Crystal; Symmetry; Case; Method; Remark; Result; experiment
Cu3Ti4O12; #204; W_Ti defect, on 1 of 8 sublattice sites; PBEsol+DMFT; -; "largest paramagnetic-state d-shell local moment at long times 0.511 Bohr magnetons; instantaneous d-shell moment (maximum over sites) 0.882 Bohr magnetons"; -
Ru2NdGe2; #139; (100) surface, t_film = 4.2 Å; vdW-DF2; -; average DOS within approximately ±0.2 eV of the Fermi level 1.089 states/eV per atom; -
Zn5Au2Ir; #69; -; PET-OMAD-S (machine-learned potential); -; mean atomic volume 14.4 Å^3/atom; -
Cu2SrO2; #141; -; B3LYP; -; calculated energy band gap 3.75 eV; band gap = 3.3 eV (298 K)
Al3Cu2NiZr3; #157; Ag_Cu defect, on 1 of 6 sublattice sites; GGA-PBEsol; -; ΔE_sub 0.61 eV; -
AlInCdSe4; #82; S_Se defect, on 1 of 20 sublattice sites; GAM; doubtful: it includes the strain energy of another functional's geometry; ΔE_sub -0.20 eV; -
GaZnAg; #107; (100) surface, t_film = 12.1 Å; HISS; -; electron work function 4.06 eV; -
scheelite-type VYO4; -; Ta_V defect, on 1 of 4 sublattice sites; HSE; -; "calculated widest DOS gap near the Fermi level EF 4.591 eV; calculated energy of the lowest unoccupied state relative to the highest occupied state 4.591 eV"; undoped VYO4 (I41/amd): band gap = 3.5 eV (host of activated phosphor)
PtLaMgGe2; #119; Au_Pt defect, on 1 of 5 sublattice sites; SCAN+rVV10; doubtful: it includes the strain energy of another functional's geometry; ΔE_sub 0.77 eV; -
BiHgRbBr6; #149; (11-20) surface, t_film = 14.6 Å; mBEEF; -; calculated lowest direct band-gap energy E_dir 2.991 eV; -
PuOBr; #129; (100) surface, t_film = 4.0 Å; HSEsol; -; electron affinity χ 2.96 eV; -
PuRu2Si2; I4/mmm; In substituting for Si, 1 in 10; OFR2; doubtful: it includes the strain energy of another functional's geometry; ΔE_sub 2.47 eV; -